DFT results

Formula & Method & Chroma C* & Lightness L* & Redness a* & Yellowness b* & Least plasma energy over polarisations [eV] & Ratio of the second-greatest to the greatest of the three principal plasma energies \\
\hline
Mn$_3$PtN antiperovskite & r²SCAN & 4 & 77.3 & 2 & 4 & 1.07 & 1 \\